{"formula": "β-Ga2O3", "sg": "C2/m", "case": "Zn on Ga's site next to Zn on Ga's site, charge -1, spin 1/2, on the Ga site with 4 O at a mean 1.84 Å and the Ga site with 4 O at a mean 1.84 Å, about Cs symmetry, nucleus: Ga with 6 O at 1.95 to 2.02 Å, 3.46 Å from the atom with the most spin", "xc": "r2SCAN on HSE06 geometries", "remark": "the isotropic part lacks core polarization; in a test radical the isotropic part was over 25% off the all-electron value", "⁶⁹Ga isotropic hyperfine coupling [MHz]": -9.86, "Ga-69 dipolar hyperfine constant A_dip (A∥ = A_iso + 2A_dip) [MHz]": 0.46}
{"formula": "wurtzite gallium nitride", "sg": "No. 186", "case": "Fe-Zn pair (Fe_Ga–Zn_Ga), charge 0, spin 2, about C1 symmetry, nucleus: Ga with 4 N at 1.94 to 1.97 Å, 3.21 Å from the atom with the most spin", "xc": "r2SCAN on HSE06 geometries", "remark": "the isotropic part lacks core polarization; in a test radical the isotropic part was over 25% off the all-electron value", "⁶⁹Ga isotropic hyperfine coupling [MHz]": 14.3, "Ga-69 dipolar hyperfine constant A_dip (A∥ = A_iso + 2A_dip) [MHz]": 1.43}